First-principles data

At the DFT-r2SCAN level, a (001) slab of Pt8Zn6Te (space group No. 123) (remark: on (001), next to Pt) shows an energy barrier for dissociating gaseous H2 on the surface (r²SCAN) of 0.52 eV, an ETS for H2 dissociation in r2SCAN of 0.52 eV and a DFT-r2SCAN energy of side-by-side H2 dissociation products of -0.49 eV.

At the r2SCAN+rVV10 level, NaBiS2 (space group No. 15) shows a G of 31 GPa and an elastic modulus of 76 GPa.

At the r2SCAN+rVV10 level, K2SnO3 (space group No. 62) shows a B0 of 55 GPa.

According to DFT-r2SCAN, ordered Mg0.25Hg0.25Zn0.5Se (space group No. 121) has an ε_elec from r2SCAN of 6.50.

At the DFT-r2SCAN level, Ba2AgIn3 (space group Cm) shows a theoretical density of 6.34 g cm⁻³, an energy above the convex hull of competing phases of 32 meV per atom, a cohesive energy of the solid of 2.89 eV per atom and a density of states at the Fermi level of 0.62 per eV per atom.

At the DFT-HSE06 level, ordered Sr3Ge0.75Si0.25O2 (space group No. 197) shows a calculated VBM–CBM gap of 1.59 eV.

According to r2SCANh, TiZn16Sn7Si8As32 (space group No. 81) has a calculated band gap with SOC of 1.46 eV, a theoretical density of 5.11 g cm⁻³ and an energy above the convex hull of competing phases of 21 meV per atom.

According to r2SCAN+rVV10, Ge3SeS2 (space group No. 12) has an atomic volume of 22.2 Å³ per atom.